Simulation summary

| Crystal | Symmetry | Case | Functional | Remark | Result |
|---|---|---|---|---|---|
| NiPtS4 | P2/m | two-dimensional crystal, 1 layer thick | HSE06+D3(BJ) | - | computed band gap 1.30 eV |
| PtU | Cmcm | (001) face, 6.0 Å thick layer | PBEsol | - | density of states N(E) averaged over approximately EF ± 0.2 eV 2.752 states/eV per atom; spin polarisation in the vicinity of the Fermi level 46.01 %; maximum local spin moment 1.508 Bohr magnetons |
| Cu2STe | I-42d | (110) surface, 7.7 Å film | WC | - | density of states N(E) averaged over approximately EF ± 0.2 eV 0.515 states/eV per atom |
| AlAs6Ga5In2Sb2 | P3m1 | two widely spaced dopants | HSE06 | doubtful: it includes the strain energy of another functional's geometry | energy change ΔE on forming the pair from isolated defects -0.192 eV |
| GeIrY | Pnma | Va_{Ir}[0], 24 atoms/cell | HSEsol | - | density of states N(E) averaged over approximately EF ± 0.4 eV 0.334 states/eV per atom |
| Ag4Cu3 | I4/mmm | - | EAM (force field) | - | V/N 15.2 Å^3/atom |
| MgNiPdSc | F-43m | Va_{Mg}[0], 32 atoms/cell | LDA | - | density of states N(E) averaged over approximately EF ± 0.4 eV 0.622 states/eV per atom |
| AgCu2 | Fd-3m | Au_{Ag}, sublattice concentration 1/8 | PBEsol | - | energy of substitution -0.20 eV |